Computed values

Compound & Space group & Theory & Mass per unit volume [g/cm^3] & Average nearest-neighbor distance [Å] & Lattice constant a [Å] & Unit cell dimension b [Å] & c-axis length [Å] & Conventional-cell β [deg] \\
\hline
monoclinic Ca1 N2 O2 Sc2 Sr1 & Pm, no. 6 & r²SCAN & 3.468 & 2.124 & 5.436 & 3.636 & 6.724 & 90.19 \\
Ca3Cd2As4 & C2/m & r²SCAN & 4.915 & 2.755 & 15.68 & 4.347 & 6.945 & 113.0 \\